CoAl [Pm-3m], interstitial Cl (Cl_i) diffusion, HCl/H2 atmosphere at 1 bar per gas, treated as a dilute solid solution with no compound precipitation; RPBE + harmonic transition-state theory on rescaled r2SCAN geometries and vibrations (remark: not checked against measurements; run without spin, though r2SCAN would give the crystal moments; the small cell strains the interstitial, raising its energy; the small cell strains the saddle, raising its energy); log₁₀[Φ/(atoms m⁻¹ s⁻¹)] at 100 °C: -94.0; log₁₀[Φ/(atoms m⁻¹ s⁻¹)] at 400 °C: -44.4; log₁₀[Φ/(atoms m⁻¹ s⁻¹)] at 800 °C: -21.4
W [Im-3m], interstitial O (O_i) diffusion, p(O2) = 1 bar, dilute-solution approximation, compound formation neglected; r2SCAN+rVV10 + harmonic transition-state theory on rescaled r2SCAN geometries and vibrations (remark: the same calculation in r2SCAN missed its lab check on diffusivities); log₁₀[Φ/(atoms m⁻¹ s⁻¹)] at 100 °C: 4.5; log₁₀[Φ/(atoms m⁻¹ s⁻¹)] at 400 °C: 10.4; log₁₀[Φ/(atoms m⁻¹ s⁻¹)] at 800 °C: 13.1
TaN [P-62m], F migration by the interstitial mechanism, on the way F takes a site of N and pushes that atom out, in the fastest direction, along [001], under 1 bar each of HF and H2, as if the solution stayed dilute and no compound formed; RPBE + harmonic transition-state theory on rescaled r2SCAN geometries and vibrations (remark: not checked against measurements; a lower path may have been missed); log₁₀[Φ/(atoms m⁻¹ s⁻¹)] at 100 °C: -68.3; log₁₀[Φ/(atoms m⁻¹ s⁻¹)] at 400 °C: -30.0; log₁₀[Φ/(atoms m⁻¹ s⁻¹)] at 800 °C: -12.1
RhAl [Pm-3m], interstitial O (O_i) diffusion, H2O/H2 atmosphere at 1 bar per gas, treated as a dilute solid solution with no compound precipitation; r2SCAN+rVV10 + harmonic transition-state theory on rescaled r2SCAN geometries and vibrations (remark: not checked against measurements); log₁₀[Φ/(atoms m⁻¹ s⁻¹)] at 100 °C: -18.8; log₁₀[Φ/(atoms m⁻¹ s⁻¹)] at 400 °C: -1.2; log₁₀[Φ/(atoms m⁻¹ s⁻¹)] at 800 °C: 7.1
Pd [Fm-3m], interstitial Cl (Cl_i) diffusion, HCl/H2 atmosphere at 1 bar per gas, treated as a dilute solid solution with no compound precipitation; r2SCAN + harmonic transition-state theory (remark: not checked against measurements; run without spin, though r2SCAN would give the crystal moments); log₁₀[Φ/(atoms m⁻¹ s⁻¹)] at 100 °C: -42.9; log₁₀[Φ/(atoms m⁻¹ s⁻¹)] at 400 °C: -16.1; log₁₀[Φ/(atoms m⁻¹ s⁻¹)] at 800 °C: -3.6
Ni3Al [Pm-3m], interstitial B (B_i) diffusion, B2H6/H2 atmosphere at 1 bar per gas, treated as a dilute solid solution with no compound precipitation; RPBE + harmonic transition-state theory on rescaled r2SCAN geometries and vibrations (remark: not checked against measurements; run without spin, though r2SCAN would give the crystal moments; beyond the dilute limit, so only a formal value); log₁₀[Φ/(atoms m⁻¹ s⁻¹)] at 100 °C: 9.0; log₁₀[Φ/(atoms m⁻¹ s⁻¹)] at 400 °C: 17.5; log₁₀[Φ/(atoms m⁻¹ s⁻¹)] at 800 °C: 21.5
CuAl2 [I4/mcm], interstitial S (S_i) diffusion, H2S/H2 atmosphere with 1 bar of each gas, along the fastest direction [001], extrapolated from the dilute regime assuming no compound forms; PBEsol + harmonic transition-state theory on rescaled r2SCAN geometries and vibrations (remark: not checked against measurements); log₁₀[Φ/(atoms m⁻¹ s⁻¹)] at 100 °C: -2.0; log₁₀[Φ/(atoms m⁻¹ s⁻¹)] at 400 °C: 7.8; log₁₀[Φ/(atoms m⁻¹ s⁻¹)] at 800 °C: 12.4
TiSi [Pnma], interstitial F (F_i) diffusion, HF/H2 atmosphere with 1 bar of each gas, along the fastest direction [010], extrapolated from the dilute regime assuming no compound forms; r2SCAN+rVV10 + harmonic transition-state theory on rescaled r2SCAN geometries and vibrations (remark: not checked against measurements); log₁₀[Φ/(atoms m⁻¹ s⁻¹)] at 100 °C: -22.4; log₁₀[Φ/(atoms m⁻¹ s⁻¹)] at 400 °C: -4.6; log₁₀[Φ/(atoms m⁻¹ s⁻¹)] at 800 °C: 3.7
RuAl [Pm-3m], interstitial O (O_i) diffusion, p(O2) = 1 bar, dilute-solution approximation, compound formation neglected; r2SCAN + harmonic transition-state theory (remark: not checked against measurements; beyond the dilute limit, so only a formal value); log₁₀[Φ/(atoms m⁻¹ s⁻¹)] at 100 °C: 7.5; log₁₀[Φ/(atoms m⁻¹ s⁻¹)] at 400 °C: 12.2; log₁₀[Φ/(atoms m⁻¹ s⁻¹)] at 800 °C: 14.5
TiAl3 [I4/mmm], interstitial B (B_i) diffusion, highest-D direction, (001) in-plane, exposed to B2H6 and H2 each at 1 bar, Henrian behavior and no compound precipitation assumed; RPBE + harmonic transition-state theory on rescaled r2SCAN geometries and vibrations (remark: not checked against measurements; beyond the dilute limit, so only a formal value); log₁₀[Φ/(atoms m⁻¹ s⁻¹)] at 400 °C: 11.5; log₁₀[Φ/(atoms m⁻¹ s⁻¹)] at 800 °C: 17.6
Mo3Si [Pm-3n], interstitial O (O_i) diffusion, p(O2) = 1 bar, dilute-solution approximation, compound formation neglected; RPBE + harmonic transition-state theory on rescaled r2SCAN geometries and vibrations (remark: not checked against measurements); log₁₀[Φ/(atoms m⁻¹ s⁻¹)] at 100 °C: -5.8; log₁₀[Φ/(atoms m⁻¹ s⁻¹)] at 400 °C: 4.7; log₁₀[Φ/(atoms m⁻¹ s⁻¹)] at 800 °C: 9.7
Mo [Im-3m], interstitial H (H_i) diffusion, tunneling neglected, 1 bar H2, assuming a dilute solution and no compound formation; PBEsol + harmonic transition-state theory on rescaled r2SCAN geometries and vibrations (remark: the same calculation in r2SCAN missed its lab check on activation energies); log₁₀[Φ/(atoms m⁻¹ s⁻¹)] at 100 °C: 10.1; log₁₀[Φ/(atoms m⁻¹ s⁻¹)] at 400 °C: 14.1; log₁₀[Φ/(atoms m⁻¹ s⁻¹)] at 800 °C: 16.0